Computed values

| formula | space group | case | functional | result |
|---|---|---|---|---|
| ordered W0.5Mo0.5Si2 | C2/m | (100) surface plane, film thickness 7.8 Å | GGA-PBE | workfunction 4.50 eV |
| In2AlP3 | P3m1 | neutral In interstitial, 24-atom cell, from the pure elements | GGA-PBEsol | E_f 3.61 eV |
| Cd3STe2 | I-4m2 | (100) surface, 6.8 Å film | GGA-PBEsol | computed minimum vertical band gap 1.150 eV |
| VW2Si3Ge3 | Cm | - | GGA-PBEsol | mean atomic volume 13.9 Å³ per atom |